Computed values

crystal  space group  system  functional  remark  net magnetic moment [μB/atom]  experimental value
Co2 Fe1  P-3m1  (0001) surface plane, 6.2 Å thick layer  PBEsol  -  2.05  -
Rh3Cu2Pd  P-62m  -  PBE  -  0.28  -
MnNbAs2  P-3m1  -  PBE  -  0.73  -
Ni  Fm-3m  -  PBE  -  0.61  saturation moment per atom 0.6 μB (bulk)
Mn3 Sn1  P63/mmc  (0001) surface plane, 4.2 Å thick layer  RPBE  -  2.27  -
VSnS2Se2  Pm  -  LDA  -  0.08  -
VAlBi  P3112  (0001) surface, 12.1 Å film  vdW-DF-cx  doubtful  0.16  -
B2 Co1 Fe1  I-4m2  -  r²SCAN  -  0.45  -